formula; space group; method; result
Sb2Te2S; R-3m; r²SCAN+D4 with independent particles and HSE06's gap, at long wavelengths; "long-wave birefringence by independent particles 0.637; long-wave refractive index by independent particles 4.92"
PdIr2F9; P-1; r²SCAN; net moment 0.00 μB per atom
ScNbGaC; P-6m2; r²SCAN; "density 5.90 g/cm³; energy above competing phases 39 meV/atom; cohesive energy 5.90 eV/atom; states at Fermi level 0.32 per eV per atom"
tetragonal TlInTe2; I4/mcm; HSE06 with spin-orbit coupling where it matters, at 300 K; density-of-states mass of the electrons in HSE06 0.86 mₑ
Sr2YFe2AlO7; Ima2; r²SCAN+U; calculated least direct gap 2.02 eV
PdAuSb2; P-3m1; r²SCAN; bulk modulus 99 GPa
GeSiSe3; P21/c; r²SCAN; electronic permittivity 8.03
ordered Hf0.75Zr0.25N; Pm-3m; linear response in r²SCAN; electron-phonon coupling λ in r2SCAN 0.91